DFT results

Within DFT (PBEsol), monoclinic SrNb2O6 (space group C2/m) is found to have a bulk modulus K of 96 GPa.
Within DFT (PBEsol), trigonal HgGeSe (space group P3m1) is found to have a bulk modulus K of 33 GPa.
orthorhombic LiAgCu4Ga2S8 (space group Amm2) was studied in PET-OMat-S (machine-learned potential), where its bulk modulus K equals 66 GPa.
Within SevenNet-0 (machine-learned potential), tetragonal Ti2VGe2 (space group P4/mbm) is found to have a bulk modulus K of 127 GPa.
CaMg8Rh4 (space group I4/mmm) was studied in PET-MAD-S 1.6 (machine-learned potential), where its bulk modulus K equals 73 GPa.
Within DFT (r2SCAN), orthorhombic MgZn3SeTe3 (space group Pmm2) is found to have a bulk modulus K of 50 GPa.
trigonal RbIrPoO6 (space group P312) was studied in DFT (PBEsol), where its bulk modulus K equals 44 GPa.
monoclinic Ta2Mo3S10 (space group Cm) was studied in rVV10, where its bulk modulus K equals 56 GPa.
trigonal Co3PtPd2 (space group P3m1) was studied in MACE-MPA-0 (machine-learned potential), where its bulk modulus K equals 196 GPa.
Within PET-OMat-S (machine-learned potential), tetragonal Ti4FeRh (space group P4/mmm) is found to have a bulk modulus K of 151 GPa.
Within DFT (r2SCAN), La3UAs4 (space group Pm-3m) is found to have a bulk modulus K of 69 GPa.
tetragonal HfZr2AuN (space group P4/mmm) was studied in hybrid DFT (HSE06), where its bulk modulus K equals 177 GPa.
Pd3Ni4 (space group R3m) was studied in PET-OMat-S (machine-learned potential), where its bulk modulus K equals 182 GPa.
Within DFT (PBEsol), tetragonal NiZnAl4 (space group I4_1/amd) is found to have a bulk modulus K of 99 GPa.
monoclinic ordered PbS0.25Se0.75 (space group C2/m) was studied in DFT (PBEsol), where its bulk modulus K equals 55 GPa.
monoclinic MnAlB (space group C2/m) was studied in PET-OMat-S (machine-learned potential), where its bulk modulus K equals 156 GPa.
monoclinic Co2Au10In3Sn (space group Cm) was studied in PET-OMat-S (machine-learned potential), where its bulk modulus K equals 99 GPa.
tetragonal PtAl4Ga (space group P4/mmm) was studied in DFT (r2SCAN), where its bulk modulus K equals 106 GPa.
monoclinic HfTi5N5 (space group C2/m) was studied in GFN1-xTB (tight binding), where its bulk modulus K equals 213 GPa.
IrRh6Co7 (space group P3m1) was studied in DFT (PBEsol), where its bulk modulus K equals 261 GPa.
monoclinic ordered Hf1.25Zr0.75S (space group Cm) was studied in PET-OMat-S (machine-learned potential), where its bulk modulus K equals 123 GPa.
Within PET-OMat-S (machine-learned potential), tetragonal YHfSb (space group P4/nmm) is found to have a bulk modulus K of 80 GPa.
Within DFT (PBEsol), trigonal CuGaTe2 (space group P3m1) is found to have a bulk modulus K of 54 GPa. In the lab, CuGaTe2 (chalcopyrite, I-42d) shows a bulk modulus of 44 GPa.
monoclinic NbMoW12Al2 (space group C2/m) was studied in PET-MAD-S 1.6 (machine-learned potential), where its bulk modulus K equals 222 GPa.